Calculated properties

InBiSe3 in #36 was studied in DFT-r2SCAN (remark: signs depend on the cell's orientation), where its second-harmonic coefficient (d33) equals -33.2 pm/V, its second-harmonic coefficient (d32) equals -17.2 pm/V and its second-harmonic coefficient (d31) equals 3.03 pm/V.
Within DFT-r2SCAN, FeGe4P4 in #1 (remark: signs depend on the cell's orientation) is found to have a second-harmonic coefficient (d14) of -22.5 pm/V, a second-harmonic coefficient (d32) of -19.7 pm/V, a second-harmonic coefficient (d31) of -17.2 pm/V and a second-harmonic coefficient (d13) of 0.87 pm/V.
4H-PbI2 in P63mc was studied in DFT-r2SCAN (remark: signs depend on the cell's orientation), where its second-harmonic coefficient (d33) equals -2.33 pm/V and its second-harmonic coefficient (d31) equals -1.27 pm/V.
Within DFT-r2SCAN, Ga2SiSe in #122 (remark: signs depend on the cell's orientation) is found to have a second-harmonic coefficient (d14) of -103 pm/V.
Within DFT-r2SCAN, Sn2BaO3 in #5 (remark: signs depend on the cell's orientation) is found to have a second-harmonic coefficient (d22) of -7.32 pm/V, a second-harmonic coefficient (d14) of -2.94 pm/V, a second-harmonic coefficient (d23) of -2.55 pm/V and a second-harmonic coefficient (d16) of -0.14 pm/V.
TiAg3F7 in #160 was studied in DFT-r2SCAN (remark: signs depend on the cell's orientation), where its second-harmonic coefficient (d33) equals -2.67 pm/V, its second-harmonic coefficient (d31) equals -0.63 pm/V and its second-harmonic coefficient (d22) equals -0.58 pm/V.
Within DFT-r2SCAN, defect chalcopyrite zinc thiogallate (remark: signs depend on the cell's orientation) is found to have a second-harmonic coefficient (d14) of 16.0 pm/V and a second-harmonic coefficient (d31) of -0.57 pm/V.
Within DFT-r2SCAN, ordered Ba0.5Sr0.5Al2O4 in #44 (remark: signs depend on the cell's orientation) is found to have a second-harmonic coefficient (d33) of -0.70 pm/V, a second-harmonic coefficient (d32) of 0.60 pm/V and a second-harmonic coefficient (d31) of 0.45 pm/V.
Within DFT-r2SCAN, Sc2P3N7 in #113 (remark: signs depend on the cell's orientation) is found to have a second-harmonic coefficient (d14) of -0.90 pm/V.
Within DFT-r2SCAN, BeCdTe2 in #26 (remark: signs depend on the cell's orientation) is found to have a second-harmonic coefficient (d33) of 41.3 pm/V, a second-harmonic coefficient (d32) of -18.8 pm/V and a second-harmonic coefficient (d31) of -11.1 pm/V.
Within DFT-r2SCAN, BaW2TeO9 in P21 (remark: signs depend on the cell's orientation) is found to have a second-harmonic coefficient (d23) of -1.94 pm/V, a second-harmonic coefficient (d14) of 1.27 pm/V, a second-harmonic coefficient (d22) of -0.95 pm/V and a second-harmonic coefficient (d16) of 0.47 pm/V.
potassium fluorotitanate in #186 was studied in DFT-r2SCAN (remark: signs depend on the cell's orientation), where its second-harmonic coefficient (d31) equals 0.08 pm/V and its second-harmonic coefficient (d33) equals 0.00 pm/V.
Sr4SbPO in #107 was studied in DFT-r2SCAN (remark: signs depend on the cell's orientation), where its second-harmonic coefficient (d33) equals 5.65 pm/V and its second-harmonic coefficient (d31) equals -4.26 pm/V.
SnZnSr2O5 in #36 was studied in DFT-r2SCAN (remark: signs depend on the cell's orientation), where its second-harmonic coefficient (d32) equals 0.71 pm/V, its second-harmonic coefficient (d31) equals -0.56 pm/V and its second-harmonic coefficient (d33) equals -0.16 pm/V.
Within DFT-r2SCAN, Ga3AsTe2Se in #8 (remark: signs depend on the cell's orientation) is found to have a second-harmonic coefficient (d32) of -89.3 pm/V, a second-harmonic coefficient (d13) of -77.3 pm/V, a second-harmonic coefficient (d11) of 54.5 pm/V, a second-harmonic coefficient (d12) of -44.4 pm/V, a second-harmonic coefficient (d33) of 39.8 pm/V and a second-harmonic coefficient (d31) of 27.3 pm/V.
MoW2Se6 in #187 was studied in DFT-r2SCAN (remark: signs depend on the cell's orientation), where its second-harmonic coefficient (d22) equals -13.5 pm/V.
Zn2Ba2O2TeSe in #156 was studied in DFT-r2SCAN (remark: signs depend on the cell's orientation), where its second-harmonic coefficient (d33) equals 5.59 pm/V, its second-harmonic coefficient (d22) equals 1.41 pm/V and its second-harmonic coefficient (d31) equals -0.41 pm/V.
niobium oxytrifluoride in #19 was studied in DFT-r2SCAN (remark: signs depend on the cell's orientation), where its second-harmonic coefficient (d14) equals -0.25 pm/V.
Within DFT-r2SCAN, BiGaO3 in P4mm (remark: signs depend on the cell's orientation) is found to have a second-harmonic coefficient (d31) of -5.98 pm/V and a second-harmonic coefficient (d33) of -1.49 pm/V.
Within DFT-r2SCAN, zinc-blende beryllium sulphide in #216 (remark: signs depend on the cell's orientation) is found to have a second-harmonic coefficient (d14) of 2.68 pm/V.
Within DFT-r2SCAN, LuGaO3 in P63cm (remark: signs depend on the cell's orientation) is found to have a second-harmonic coefficient (d33) of 0.88 pm/V and a second-harmonic coefficient (d31) of -0.46 pm/V.
Within DFT-r2SCAN, CdGaAsS in R3m (remark: signs depend on the cell's orientation) is found to have a second-harmonic coefficient (d33) of -52.7 pm/V, a second-harmonic coefficient (d22) of 47.8 pm/V and a second-harmonic coefficient (d31) of 25.8 pm/V.
Within DFT-r2SCAN, SrAl4O7 in Pmn21 (remark: signs depend on the cell's orientation) is found to have a second-harmonic coefficient (d33) of -0.60 pm/V, a second-harmonic coefficient (d32) of 0.26 pm/V and a second-harmonic coefficient (d31) of -0.19 pm/V.
Within DFT-r2SCAN, PZO in #38 (remark: signs depend on the cell's orientation) is found to have a second-harmonic coefficient (d33) of -5.71 pm/V, a second-harmonic coefficient (d31) of -3.88 pm/V and a second-harmonic coefficient (d32) of 0.89 pm/V.
Within DFT-r2SCAN, ZnBaGeSe4 in #40 (remark: signs depend on the cell's orientation) is found to have a second-harmonic coefficient (d32) of -27.5 pm/V, a second-harmonic coefficient (d31) of 26.5 pm/V and a second-harmonic coefficient (d33) of -0.70 pm/V.
Within DFT-r2SCAN, Bi2Ni4Ti3Sb2 in #121 (remark: signs depend on the cell's orientation) is found to have a second-harmonic coefficient (d14) of -106 pm/V.
Within DFT-r2SCAN, 3R-tungsten disulphide (remark: signs depend on the cell's orientation) is found to have a second-harmonic coefficient (d22) of -23.1 pm/V, a second-harmonic coefficient (d33) of -8.02 pm/V and a second-harmonic coefficient (d31) of -2.51 pm/V.
Within DFT-r2SCAN, AlSiP in #156 (remark: signs depend on the cell's orientation) is found to have a second-harmonic coefficient (d33) of -34.7 pm/V, a second-harmonic coefficient (d22) of 10.3 pm/V and a second-harmonic coefficient (d31) of 8.60 pm/V.
ScInS2 in R3m was studied in DFT-r2SCAN (remark: signs depend on the cell's orientation), where its second-harmonic coefficient (d33) equals -64.8 pm/V, its second-harmonic coefficient (d22) equals 22.8 pm/V and its second-harmonic coefficient (d31) equals 10.5 pm/V.
K2Se3 in Cmc21 was studied in DFT-r2SCAN (remark: signs depend on the cell's orientation), where its second-harmonic coefficient (d31) equals -276 pm/V, its second-harmonic coefficient (d33) equals -246 pm/V and its second-harmonic coefficient (d32) equals -7.13 pm/V.
BiAg5F8 in #119 was studied in DFT-r2SCAN (remark: signs depend on the cell's orientation), where its second-harmonic coefficient (d31) equals -1.89 pm/V.
Within DFT-r2SCAN, BiBa4AsO in #107 (remark: signs depend on the cell's orientation) is found to have a second-harmonic coefficient (d33) of 43.8 pm/V and a second-harmonic coefficient (d31) of -16.9 pm/V.